DFT results

NaGaI<sub>4</sub> (I-4) by HSE → average volume per atom 50 Å3/atom
ZnCoFeO<sub>4</sub> (Imma) by r²SCAN+U → average volume per atom 11 Å3/atom
Pb<sub>2</sub>FeOsO<sub>6</sub> (I4mm) by HSE → average volume per atom 13 Å3/atom
MoRe<sub>5</sub>B<sub>2</sub> (Amm2) by r²SCAN → average volume per atom 12 Å3/atom
Ca<sub>2</sub>InGa<sub>2</sub>Si<sub>3</sub>O<sub>12</sub>F (P2<sub>1</sub>/m) by r²SCAN → average volume per atom 12 Å3/atom
Na2As (I4/mcm) by r²SCAN → average volume per atom 26 Å3/atom
HgNbS<sub>2</sub> (P6<sub>3</sub>/mmc) by rev-vdW-DF2 → average volume per atom 22 Å3/atom
Sr<sub>2</sub>B<sub>6</sub>O<sub>11</sub> (P2/c) by r²SCAN+rVV10 → average volume per atom 14 Å3/atom